With r²SCAN, we obtain for Mo_Ti-doped cubic SrTiO3 (Pm-3m) at 12.5% Ti-site occupancy (2.1×10^21 cm^-3) (periodic array of neutral dopants, at the undoped r2SCAN lattice, no spin-orbit coupling) (remark: not checked against measurements; its carriers are neither clearly free nor bound) a computed band center of the majority-spin Mo d states within the gap relative to E_VBM of 2.22 eV, a computed bottom of the majority-spin Mo d level in the gap, above the valence band edge of 1.73 eV, a computed upper edge of the majority-spin Mo d in-gap level relative to the VBM of 2.47 eV, an occupation of the in-gap Mo d level in the majority-spin channel of 62 % and a Mo-projected weight of the spin-majority Mo d gap state of 59 %.